Calculated properties

At the transition-state theory on r2SCAN+rVV10 level, the reaction O-H* + Si2H6 → O-SiH3* + SiH4 on amorphous Al2O3 with 7.2 OH per nm² (1.11 nm² cell, gas at 10 Pa) (remark: this method missed its lab check on sticking probabilities; includes a surface proton's move; one patch of a glass that a learned potential made; other bonds change too; the slab has a lower form) shows a Arrhenius activation energy of the reaction from the adsorbed state (250 °C) of 0.92 eV, a log10 of the prefactor of the reaction from the adsorbed state in s⁻¹ (250 °C) of 11.6 and a log10 of the rate constant of the reaction from the adsorbed state in s⁻¹ (250 °C) of 2.7.
According to LAK + Boltzmann transport with a constant mean free path, Sr2Nb5O9 in P4/mmm, #123 (r2SCAN structure) (remark: not checked against measurements) has a transverse orbital magnetoresistance Δρ/ρ (averaged over three axes, with field times mean free path at 100 T nm) of 0.79 %, a transverse orbital magnetoresistance Δρ/ρ (averaged over three axes, with field times mean free path at 1000 T nm) of 50 %, a longitudinal orbital magnetoresistance Δρ/ρ (averaged over three axes, with field times mean free path at 100 T nm) of 0.080 % and a longitudinal orbital magnetoresistance Δρ/ρ (averaged over three axes, with field times mean free path at 1000 T nm) of 0.64 %.
According to rev-vdW-DF2, N in place of one Si atom in the top plane of the Si-terminated hexagonal MoSi2(10-11) surface (N relaxes off the site) (remark: this method missed its lab check on pure metals) has a substitution energy (N taken from gaseous NH3 minus 3/2 H2, Si returned to solid Si) of 0.98 eV and a segregation energy (from the like site 4.5 Å deep, negative if this site is favored) of -2.54 eV.
According to r2SCAN+rVV10, one Ti atom on a free-standing graphene membrane with a N-substituted one-ring nanopore (6 C atoms missing, 6 rim atoms replaced by N) (where it lands, in a periodic sheet of 66 atoms) has a work function (on the atom's side) of 3.98 eV.
At the DFT-r2SCAN level, a H interstitial neighboring an O self-interstitial in monoclinic hafnium(IV) oxide in P21/c, #14 (charge -1, C1 symmetry, local vibrational mode: the highest of 3, mainly a stretch of O-H) shows a harmonic wavenumber of 3650 cm-1, a harmonic wavenumber (D in place of the defect's H) of 2655 cm-1 and a harmonic wavenumber (¹⁸O in place of ¹⁶O at the defect's O) of 3638 cm-1.
At the rev-vdW-DF2 level, N(CH3)3 adsorbed on Pt(111) shows a shortest bond from adsorbate N to surface Pt of 2.22 Å and a C-N bond length within the adsorbate of 1.49 Å.
At the HSE06 on r2SCAN geometries level, an In atom (with a share of the trapped electrons; neighbours O at 2.08, 2.11, 2.14 and 2.15 Å; nearest metal In at 2.96 Å; 1.88 Å from the defect) at an O vacancy (charge 0; the missing O was bonded to 3 In; nearest metals In at 1.7 Å, In at 1.9 Å, In at 2.0 Å, Zn at 3.1 Å and Zn at 3.4 Å) in amorphous InGaZnO4 of low density (4.75 g/cm³) (remark: such values missed their lab check, which had only other elements; a learned potential made the glass) shows a quadrupole coupling C_Q of ¹¹⁵In of 128 MHz and a field-gradient asymmetry η of 0.66.
According to r2SCAN+rVV10, the reaction GaCH3(g) → GaCH3* (adsorption of a growth species) on clean GaP(001) with the (2×4) mixed-dimer reconstruction (2.36 nm² cell) (remark: not checked against measurements; a bond of the slab itself opens) has an adsorption energy (negative if bound) of -2.09 eV.
According to DFT-HSE06, cation-codoped polar orthorhombic Hf0.5Zr0.5O2 containing In (12.5% of cation sites) and Nb (12.5% of cation sites) (stress-free, one quasi-random Hf12Zr12In4Nb4O64 cell) (remark: not checked against measurements) has a lattice constant a of 5.276 Å, a lattice constant b of 5.028 Å and a lattice constant c of 5.073 Å.
According to transition-state theory on rev-vdW-DF2//r2SCAN+rVV10, the reaction MoO2Cl2 → MoO2Cl* + Cl* at a full inhibitor layer of acetic acid (bound by AcOH → C2H3O* + O* + ½ H2; 3.9 per nm²), less one molecule per cell, on bare Mo(110) (1.54 nm² cell, gas at 10 Pa) (remark: not checked against measurements; the product can fall back, so it assumes a further step that takes 1 s; with estimated vibrations) has a log10 of the net rate per site in s⁻¹, ignoring competing reactions (250 °C) of 4.2, a log10 of the net rate per site in s⁻¹, ignoring competing reactions (400 °C) of 3.9 and a log10 of the net rate per site in s⁻¹, ignoring competing reactions (550 °C) of 2.6.
According to DFT-r2SCAN, the nonpolar orthorhombic Pbcn polymorph of HfO2 at cation fractions of 12.5% In and 12.5% Nb (stress-free, one quasi-random Hf24In4Nb4O64 cell) (remark: not checked against measurements) has a shortest edge of the pseudocubic cell of 4.891 Å, a middle edge of the pseudocubic cell of 5.215 Å and a longest edge of the pseudocubic cell of 5.752 Å.
According to B2GP-PLYP-D3(BJ)//ωB97X-D3(BJ), the gas-phase ion-pair formation e⁻ + C4F10 → n-C3F7⁻ + CF3⁺ + e⁻ (parent molecule: decafluorobutane) (remark: not checked against measurements) has a thermochemical threshold energy at 0 K of 10.89 eV.
At the transition-state theory on ωB97M-V//r2SCAN+rVV10 level, the reaction O-Hf(OMe)3* + H2S → O-Hf(OMe)2(SH)* + MeOH (co-reactant's ligand exchange; following O-H* + Hf(OMe)4 → O-Hf(OMe)3* + MeOH; the grafted Hf is bonded to one O and one OH of the surface) on α-cristobalite SiO2(101) with 4.9 Q3 silanols (single Si-OH) per nm² (1.63 nm² cell) (remark: r2SCAN+rVV10 missed its lab check on barriers; the products lie above the transition state) shows a log10 of the rate constant of crossing the barrier in s⁻¹ (from the adsorbed state, 300 °C) of 8.9 and a log10 of the rate constant of crossing the barrier in s⁻¹ (from the adsorbed state, 400 °C) of 9.3.
According to transition-state theory on ωB97M-V//r2SCAN+rVV10, the reaction Ge-H* + Hf(NMe2)4 → Ge-Hf(NMe2)3* + HNMe2 (Hf(NMe2)4 = tetrakis(dimethylamido)hafnium) on dimerized (100) face of Si0.5Ge0.5 (2×1 reconstruction, every dimer atom singly H-terminated) (1.22 nm² cell, gas at 10 Pa) (remark: not checked against measurements; one random arrangement of the alloy) has a Arrhenius activation energy of desorption of the gaseous product (250 °C) of 0.62 eV and a log10 of the rate constant of desorption of the gaseous product in s⁻¹ (250 °C) of 12.1.
At the LDA on r2SCAN+rVV10 geometries level, a missing Al atom at the 180° domain boundary on (11-20) in wurtzite-phase AlN (the armchair inversion boundary, charge -3, one defect per 107 Å² of wall, wall moving held flat) (remark: not checked against measurements; uncorrected for its images' field, which can attract the wall) shows a barrier for the wall to step through the defect (easier direction) of 1.202 eV, a barrier for the wall to step through the defect (harder direction) of 1.202 eV, a highest overall climb for the wall to pass the defect (easier direction) of 2.415 eV and a highest overall climb for the wall to pass the defect (harder direction) of 2.415 eV.
According to transition-state theory on PBE0-D3(BJ) on r2SCAN+rVV10 geometries, one H2O molecule in amorphous organosilicate dielectric (SiCOH) with a CH2 bridge fraction of 0.25 (model composition Si32C16O48H32) (remark: not checked against measurements; the glass is a bond-switching model; may hold only below about 10^4 Pa; uncertain by an order of magnitude or more; a real film may be far more permeable) has a log10 of the permeability in mol/(m s Pa) (dilute gas, 25 °C, median over 5 cells) of -17.4.